Computed values

When Ta4Nb2MoW5 (space group I4mm, #107) is calculated with DFT (LDA) (remark: doubtful: it includes the strain energy of another functional's geometry), the Ta2NbMo3–Ta2NbW3 mixing energy (P4/mmm endmembers as reference) is 0.149 meV atom⁻¹.